Calculations on AgInS2 (P-4m2) (temperature: 600, bands: hse06, carriers: holes, doping: 19) with AMSET without the carriers' screening of phonons (r²SCAN's bands fitted to HSE06's, with spin-orbit coupling) yield a μp at 600 K from AMSET of 9 cm2/V·s, a μh (AMSET, 600 K, second-best axis) of 9 cm2/V·s, a relative contribution of polar optical phonons to hole scattering in the pure crystal at 600 K of 88 %, a hole POP scattering rate at 600 K (undoped crystal) of 174.9 per ps, a hole drift mobility μ computed using AMSET at a carrier density of 10¹⁹ cm⁻³ and 600 K of 8 cm2/V·s and an electrical conductivity σ computed with AMSET for 10¹⁹ cm⁻³ hole doping at 600 K of 12 S/cm.